Ba2 N3 P1 [P-1], temp. 300 K
functional: r²SCAN
50% thermal conductivity accumulation frequency: 46 cm^-1
90% thermal conductivity accumulation frequency: 280 cm^-1

Cr1 O5 Se1 [P-1], temp. 300 K
functional: r²SCAN
50% thermal conductivity accumulation frequency: 70 cm^-1
90% thermal conductivity accumulation frequency: 305 cm^-1

Ba2 Cl1 Cs1 S4 Sn1 [I4/mcm], temp. 600 K
functional: r2SCAN+rVV10
50% thermal conductivity accumulation frequency: 35 cm^-1
90% thermal conductivity accumulation frequency: 96 cm^-1

BaPr2ZnO5 (barium praseodymium zinc oxide) [I4/mcm], temp. 600 K
functional: r²SCAN
50% thermal conductivity accumulation frequency: 54 cm^-1
90% thermal conductivity accumulation frequency: 235 cm^-1

O1 P1 Sm1 Zn1 [R-3m], temp. 600 K
functional: r²SCAN
50% thermal conductivity accumulation frequency: 51 cm^-1
90% thermal conductivity accumulation frequency: 121 cm^-1

GeAsSe [Pnna], at 300 K
functional: r2SCAN+rVV10
50% thermal conductivity accumulation frequency: 37 cm^-1
90% thermal conductivity accumulation frequency: 105 cm^-1

Cr3Sn2Se8 (chromium tin selenide) [C2/m], temp. 600 K
functional: r²SCAN
50% thermal conductivity accumulation frequency: 34 cm^-1
90% thermal conductivity accumulation frequency: 88 cm^-1

BaNiTeO6 [P312], at 600 K
functional: r2SCAN+U
50% thermal conductivity accumulation frequency: 77 cm^-1
90% thermal conductivity accumulation frequency: 251 cm^-1